First-principles data

Compound & Space group & Functional & Remark & Result \\
\hline
orthorhombic Cr$_{2}$B & - & GGA-PBEsol & - & elastic shear modulus 198 GPa; Young's modulus (Y) 492 GPa \\
TiN(100) [Fm$\bar{3}$m]/BaAgSb(10$\bar{1}$0) [P6$_{3}$/mmc] junction & - & r2SCAN+rVV10 & this method failed a lab check: work of separation & interfacial work of separation 0.535 J m-2 \\
potassium gadolinium thorium telluride (KGdThTe$_{6}$) & Imm2 & r²SCAN & - & elastic shear modulus 13 GPa; Young's modulus (Y) 34 GPa \\
ML MoSSe (Se side down)/Ti(0001) interface & - & r2SCAN+rVV10 with HSE06 band edges & this method failed a lab check: a barrier's change between two contacts, against spectra & Schottky barrier Φ$_{n}$ 0.890 eV; Schottky barrier Φ$_{p}$ 1.06 eV \\